DFT results

When the (110) surface of Ni3Zn2Ga (space group P4/mmm) (7.9 Å film) is calculated with LDA (remark: doubtful: it includes the strain energy of another functional's geometry), the surface formation energy is 1.93 J/m².